Calculated properties

Au4Sr3Sb4 (Immm, orthorhombic), Mössbauer hyperfine parameters of 121Sb by r2SCAN+rVV10 -> mean IS (vs. InSb) -0.70 mm/s
PdMnTe6 (R-3, rhombohedral) by r2SCAN+rVV10 -> electronic DOS at the Fermi energy 0.46 per eV per atom
Pr2Zn6Ge3 (P-62m) by r2SCAN -> modulus of elasticity in shear 57.7 GPa, Young modulus 141 GPa, negative ratio of transverse to axial strain 0.22, density 7.17 g/cm^3, bulk modulus (K) 84.8 GPa, universal anisotropy index A^U 0.01
YCa2NaBr8 (P2/m, monoclinic) by r2SCAN + SOC -> spin-orbit-induced spin splitting in the valence band 0.00 meV, coefficient α of the SOC-induced valence-band spin splitting 0.00 eV Å, conduction-electron spin splitting 0.00 meV, conduction-band spin-splitting coefficient α 0.00 eV Å